Al4Mn3Pd in Pmmm by r²SCAN → nearest neighbours (Mn–Al) 2.62 Å, nearest neighbours (Pd–Al) 2.64 Å
CrSe3Si in R-3 by r2SCAN+rVV10 → gap slope with pressure 0.3 meV/GPa, calculated gap slope with log volume -0.01 eV, calculated least direct gap slope with log volume 0.22 eV, log moment slope with log volume 0.18, hydrostatic bulk modulus 28.9 GPa
CaLa3Rh8 in R3m by r²SCAN → states at the Fermi level 0.61 per eV per atom
CuMg2O3 in C2/m by r²SCAN → distance to the next valence band of its spin 0.01 eV
SrCu2Zn4 in I4/mmm by r²SCAN → interband ε2 (3 eV) 16, interband ε2 (5 eV) 4.7
PtTe4Cl in C2/m by r2SCAN+rVV10 → electrons per atom (filled shells, Pt 5d) 8.8, band centre from the valence band top (filled shells, Pt 5d) -3.68 eV, electrons per atom (filled shells, Te 5s) 1.9, band centre from the valence band top (filled shells, Te 5s) -11.50 eV, electrons per atom (filled shells, Te 5p) 3.9, band centre from the valence band top (filled shells, Te 5p) -3.41 eV
Ag15InMg4 in P4/mmm by r²SCAN → width of hyperbolic range 0.00 eV, mean interband ε2 from 800 to 2500 nm 9.9
MgAgAs-type ErPtSb by HSE06 (remark: 4f levels left out) → calculated least direct gap 0.67 eV
MgMn3Te4 in P-4m2 by r2SCAN+rVV10 → energy of formation -0.66 eV/atom
i-MAX Al3C3Mo4Sc2 by r²SCAN → energy of formation -0.46 eV/atom
Y6RhTe5 in C2/m by r2SCAN+rVV10 → field gradient Vzz (Rh) 5.56 ×10²¹ V/m², field gradient's asymmetry (Rh) 0.59
Pr2Bi in I4/mmm by r2SCAN+rVV10 → shear modulus 31.5 GPa, Young's modulus 79.7 GPa, Poisson ratio 0.27, density 8.34 g/cm³, hydrostatic bulk modulus 56.5 GPa, universal anisotropy index 0.39
H2Mg4O6Zn in P-3m1 by r2SCAN+rVV10 shifted to the HSE06 gap → refractive index at 589 nm (across c) 1.71, refractive index at 589 nm (along c) 1.73
O9Ta3Y in P2_1/m by r²SCAN → electron density of states mass 1.3 m_e, effective density of conduction states at 300 K 3.7e+19 per cm³, distance to the next conduction band 0.12 eV, hole mass 3.1 m_e, hole density of states mass 9.5 m_e, effective density of valence states at 300 K 7.3e+20 per cm³
BiF6La in Amm2 by r²SCAN → mean Bader basin volume (La) 17.0 Å³, mean Bader basin volume (Bi) 16.0 Å³, mean Bader basin volume (F) 13.0 Å³
CaIn3Sn in Cmcm by r²SCAN → interband ε2 (3 eV) 13, interband ε2 (5 eV) 3.2
Sb4SeY5 in I4/mmm by r2SCAN+rVV10 → states at the Fermi level 0.22 per eV per atom
gamma-erbium pyrosilicate by r²SCAN → elastic constant (C11) 206 GPa, elastic constant (C12) 121 GPa, elastic constant (C13) 111 GPa, elastic constant (C22) 282 GPa, elastic constant (C23) 97.4 GPa, elastic constant (C33) 232 GPa
B5CoO10Y in P2_1/c by r2SCAN+U → magnetisation 0.23 T
Fe5Pt5Rh2 in C2/m by r²SCAN → volume 14.0 Å³/atom
YCu9In2 in R-3m by r²SCAN → energy of formation -0.15 eV/atom
CsMnS3Sc in Cmcm by r2SCAN+rVV10 → electrons per atom (filled shells, Cs 5p) 6.0, band centre from the valence band top (filled shells, Cs 5p) -8.14 eV, electrons per atom (filled shells, Mn 3d) 5.4, band centre from the valence band top (filled shells, Mn 3d) -2.40 eV, electrons per atom (filled shells, Sc 3d) 1.6, electrons per atom (filled shells, S 3p) 5.0
Ga2PdRh2 in P4/mbm by r²SCAN → states at the Fermi level 0.39 per eV per atom
B14CaFe in Imma by r²SCAN → energy of formation -0.19 eV/atom